When the reaction Mo(acac)3(g) + 1/4 Al(CH3)3(g) → Mo(s) + 1/4 Al(acac)(CH3)2(g) + 5/2 CH3CHCHC(CH3)O(g) + 3/2 CO2(g) (acac: acetylacetonate) is calculated with ωB97M(2) with measured sublimation enthalpies (remark: the same calculation in ωB97M-V missed its lab check), the reaction enthalpy at 298 K is 1.01 eV.